DFT results

gas-phase dissociation GaCl(OMe)⁺ → Ga(OMe) + Cl⁺ | ωB97M-V//ωB97X-D3(BJ) (remark: not checked against measurements) | D(0 K) 7.29 eV
an extra H atom in amorphous Ta50N32O18, in one cell, at the highest saddle of the easiest endless path, with nearby atoms Ta 1.83, Ta 1.84, Ta 1.89, O 2.10 Å away, without zero-point energy | PBEsol on rescaled r2SCAN geometries (remark: not checked against measurements; for H in metallic glasses such barriers are mostly above the measured ones; a learned potential made the glass) | Ea for permeation from H2(g) per atom 0.55 eV | Ea,diff 1.09 eV
zinc-blende Si0.5Ge0.5, point defect Mn_i, an ordered alloy, in its lowest form at each charge | DD-r2SCAN (remark: not checked against measurements) | relaxation volume (charge state +1, electron reservoir at the VBM) 9.0 Å3 | relaxation volume of the defect with charge +1, electron chemical potential at the CBM 6.4 Å3 | gradient of formation energy against tensile biaxial strain, (001) plane, charge +1, p-type limit (EF at VBM) -63 meV/% | dE_f/dε for uniaxial stress ∥ [110] (ε > 0 in tension, q = +1, EF = E_VBM, min. over orientations) -36 meV/% | maximum strain derivative of the defect formation energy over orientations, uniaxial tension along [110], charge state +1, Fermi level at the VBM -26 meV/%
amorphous TiO2 surface with an OH density of 4.1 nm⁻², reaction MoCl5 → MoCl4* + Cl* at a full inhibitor layer of acetic acid (bound by AcOH + OH* → C2H3O2* + H2O; 4.1 per nm²), 1.46 nm² cell, gas at 10 Pa | transition-state theory on optB88-vdW//r2SCAN+rVV10 (remark: not checked against measurements; one patch of a glass that a learned potential made; with estimated vibrations) | kB T² d ln k/dT for the reaction from the adsorbed state at 400 °C 0.58 eV | log10 of the first-order rate constant for reaction of the adsorbed species, in s⁻¹, at 400 °C 8.8 | log10 of the reverse rate constant in s⁻¹ at 400 °C 10.9 | log10 of the forward rate per site in s⁻¹ at 400 °C, ignoring the reverse reaction 2.2
P42/nmc tetragonal HfO2 containing 12.5% lanthanum and 6.25% tungsten on the metal sites, stress-free, one quasi-random Hf26La4W2O64 cell | DFT (LDA) (remark: not checked against measurements; the tetragonal cell is distorted, and is tetragonal only on average) | min(apc, bpc, cpc) 5.077 Å | length of the middle pseudocubic axis 5.101 Å | long-axis lattice parameter of the pseudocubic cell 5.209 Å
nickel silicide (NiSi) (space group Pnma), free-standing 0.67 nm thick (010) film, 4 atomic layers, with 3.5 O atoms/nm² adsorbed in an ordered layer on the top face | DFT (r2SCAN) (remark: not checked against measurements) | energy of adsorption per oxygen atom from 1/2 O2, negative when bound, neglecting zero-point vibrations -3.73 eV
amorphous Ga-Zn-O with Ga:Zn = 1:1, Zn atom (bonded to 4 O at 1.87 to 2.10 Å), defect-free, quenched sample 2 | DFT (r2SCAN) (remark: such values missed their lab check; a learned potential made the glass) | QCC C_Q for Zn-67 -30.8 MHz | quadrupolar asymmetry parameter ηQ 0.31
InMe3 adsorbed on bare β-Mo2N(001), coverage 0.69 per nm², intact | r2SCAN+rVV10 (remark: this method missed its lab check; the surface is metastable, as it has a lower form; at best metastable, as a reacted form is lower in r2SCAN+rVV10) | electronic adsorption energy ΔE_ads, exothermic negative -2.51 eV